wurtzite AlN with Sr on 8.33% of the cation sites and Zr on 8.33% of the cation sites (stress-free, one quasi-random Al40Sr4Zr4N48 cell, single domain) was studied in DFT-LDA (remark: not checked against measurements), where its elastic modulus C11 equals 307 GPa, its elastic modulus C12 equals 137 GPa, its elastic modulus C13 equals 117 GPa, its elastic modulus C33 equals 283 GPa and its elastic modulus C44 equals 89 GPa.

Pca2₁ HfO$_2$ with 6.25% Si on the cation sites ((111) film at -1% biaxial strain, one quasi-random Hf30Si2O64 cell, single domain, axis 1 the long one and 3 along the polarization as counted from fluorite) was studied in r2SCAN meta-GGA (remark: not checked against measurements; the polar phase is strongly distorted), where its elastic modulus C11 equals 295 GPa, its elastic modulus C22 equals 412 GPa, its elastic modulus C33 equals 406 GPa, its elastic modulus C23 equals 151 GPa, its elastic modulus C13 equals 98 GPa and its elastic modulus C12 equals 133 GPa.

cation–anion codoped Pca2₁ HfO$_2$ (Sc on 3.12% of cation sites, F on 1.56% of anion sites) (stress-free, one quasi-random Hf31ScO63F cell, single domain, axis 1 the long one and 3 along the polarization as counted from fluorite) was studied in HSE06 hybrid DFT (remark: not checked against measurements), where its elastic modulus C11 equals 379 GPa, its elastic modulus C22 equals 419 GPa, its elastic modulus C33 equals 413 GPa, its elastic modulus C23 equals 133 GPa, its elastic modulus C13 equals 106 GPa and its elastic modulus C12 equals 143 GPa.

Within DFT-LDA, polar orthorhombic (Pca21) ZrO2 with Al on 12.5% of the cation sites and F on 6.25% of the anion sites (stress-free, one quasi-random Zr28Al4O60F4 cell, single domain, axis 1 the long one and 3 along the polarization as counted from fluorite) (remark: not checked against measurements; the polar phase is strongly distorted; a more distorted form of the stress-free polar phase is lower) is found to have an elastic modulus C11 of 254 GPa, an elastic modulus C22 of 356 GPa, an elastic modulus C33 of 367 GPa, an elastic modulus C23 of 126 GPa, an elastic modulus C13 of 79 GPa and an elastic modulus C12 of 97 GPa.

wurtzite-structure AlN containing 8.33 at.% calcium and 8.33 at.% titanium relative to total cations (stress-free, one quasi-random Al40Ca4Ti4N48 cell, single domain) was studied in r2SCAN meta-GGA (remark: not checked against measurements), where its elastic modulus C11 equals 337 GPa, its elastic modulus C12 equals 137 GPa, its elastic modulus C13 equals 115 GPa, its elastic modulus C33 equals 298 GPa and its elastic modulus C44 equals 103 GPa.

polar orthorhombic (Pca2_1) ZrO$_2$, Al on 3.12% of cation sites, Y on 3.12% of cation sites, compensating O vacancies on 1.56% of O sites (stress-free, one quasi-random Zr30AlYO63 cell, single domain, axis 1 the long one and 3 along the polarization as counted from fluorite) was studied in r2SCAN meta-GGA (remark: not checked against measurements), where its elastic modulus C11 equals 310 GPa, its elastic modulus C22 equals 374 GPa, its elastic modulus C33 equals 375 GPa, its elastic modulus C23 equals 126 GPa, its elastic modulus C13 equals 93 GPa and its elastic modulus C12 equals 123 GPa.

wurtzite-structure AlN containing 8.33 at.% calcium and 8.33 at.% titanium relative to total cations ((0001) film at -1% biaxial strain, one quasi-random Al40Ca4Ti4N48 cell, single domain) was studied in r2SCAN meta-GGA (remark: not checked against measurements), where its elastic modulus C11 equals 351 GPa, its elastic modulus C12 equals 149 GPa, its elastic modulus C13 equals 118 GPa, its elastic modulus C33 equals 322 GPa and its elastic modulus C44 equals 98 GPa.

Within r2SCAN meta-GGA, polar orthorhombic (Pca2_1) ZrO$_2$, La on 6.25% of cation sites, Ga on 6.25% of cation sites, compensating O vacancies on 3.12% of O sites (stress-free, one quasi-random Zr28La2Ga2O62 cell, single domain, axis 1 the long one and 3 along the polarization as counted from fluorite) (remark: not checked against measurements; the polar phase is strongly distorted) is found to have an elastic modulus C11 of 263 GPa, an elastic modulus C22 of 352 GPa, an elastic modulus C33 of 356 GPa, an elastic modulus C23 of 128 GPa, an elastic modulus C13 of 88 GPa and an elastic modulus C12 of 114 GPa.

Within r2SCAN+rVV10, wurtzite-structure AlN containing 4.17 at.% boron and 4.17 at.% lutetium relative to total cations (stress-free, one quasi-random Al44B2Lu2N48 cell, single domain) (remark: not checked against measurements) is found to have an elastic modulus C11 of 390 GPa, an elastic modulus C12 of 141 GPa, an elastic modulus C13 of 115 GPa, an elastic modulus C33 of 369 GPa and an elastic modulus C44 of 117 GPa.

polar orthorhombic HfO$_2$ (space group 29) with cation-site Ba at 3.12% and compensating O vacancies on 1.56% of the O sublattice ((111) film at -3% biaxial strain, one quasi-random Hf31BaO63 cell, single domain, axis 1 the long one and 3 along the polarization as counted from fluorite) was studied in r2SCAN+rVV10 (remark: not checked against measurements), where its elastic modulus C11 equals 451 GPa, its elastic modulus C22 equals 395 GPa, its elastic modulus C33 equals 371 GPa, its elastic modulus C23 equals 131 GPa, its elastic modulus C13 equals 143 GPa and its elastic modulus C12 equals 186 GPa.

Within r2SCAN+rVV10, polar orthorhombic (Pca2_1) HfO$_2$, Y on 6.25% of cation sites, Si on 3.12% of cation sites, compensating O vacancies on 1.56% of O sites (stress-free, one quasi-random Hf29Y2SiO63 cell, single domain, axis 1 the long one and 3 along the polarization as counted from fluorite) (remark: not checked against measurements) is found to have an elastic modulus C11 of 358 GPa, an elastic modulus C22 of 384 GPa, an elastic modulus C33 of 391 GPa, an elastic modulus C23 of 129 GPa, an elastic modulus C13 of 118 GPa and an elastic modulus C12 of 140 GPa.

wurtzite AlN co-doped with 12.5% Mg and 12.5% Hf on the cation sublattice, with the dopants forming complete columns along the c axis (stress-free, Al36Mg6Hf6N48 cell, single domain) was studied in r2SCAN meta-GGA (remark: not checked against measurements), where its elastic modulus C11 equals 338 GPa, its elastic modulus C12 equals 142 GPa, its elastic modulus C13 equals 114 GPa, its elastic modulus C33 equals 289 GPa and its elastic modulus C44 equals 110 GPa.

polar orthorhombic HfO$_2$ (space group 29) with cation-site Sr at 3.12% and compensating O vacancies on 1.56% of the O sublattice (stress-free, one quasi-random Hf31SrO63 cell, single domain, axis 1 the long one and 3 along the polarization as counted from fluorite) was studied in r2SCAN+rVV10 (remark: not checked against measurements), where its elastic modulus C11 equals 391 GPa, its elastic modulus C22 equals 390 GPa, its elastic modulus C33 equals 387 GPa, its elastic modulus C23 equals 126 GPa, its elastic modulus C13 equals 116 GPa and its elastic modulus C12 equals 150 GPa.

Within HSE06 hybrid DFT, wurtzite AlN with Ca on 8.33% of the cation sites and O on 8.33% of the anion sites (stress-free, one quasi-random Al44Ca4N44O4 cell, single domain) (remark: not checked against measurements) is found to have an elastic modulus C11 of 356 GPa, an elastic modulus C12 of 141 GPa, an elastic modulus C13 of 111 GPa, an elastic modulus C33 of 316 GPa and an elastic modulus C44 of 108 GPa.

Within HSE06 hybrid DFT, wurtzite-structure GaN containing 8.33 at.% beryllium and 8.33 at.% tin relative to total cations (stress-free, one quasi-random Ga40Be4Sn4N48 cell, single domain) (remark: not checked against measurements) is found to have an elastic modulus C11 of 353 GPa, an elastic modulus C12 of 127 GPa, an elastic modulus C13 of 96 GPa, an elastic modulus C33 of 377 GPa and an elastic modulus C44 of 96 GPa.

polar orthorhombic (Pca21) Hf0.5Zr0.5O2 with Al on 6.25% of the cation sites, compensating vacancies on 1.56% of the O sites and uncompensated vacancies on 3.12% of the O sites (stress-free, one quasi-random Hf15Zr15Al2O61 cell, single domain, axis 1 the long one and 3 along the polarization as counted from fluorite) was studied in DFT (PBEsol) (remark: not checked against measurements), where its elastic modulus C11 equals 344 GPa, its elastic modulus C22 equals 365 GPa, its elastic modulus C33 equals 356 GPa, its elastic modulus C23 equals 125 GPa, its elastic modulus C13 equals 108 GPa and its elastic modulus C12 equals 137 GPa.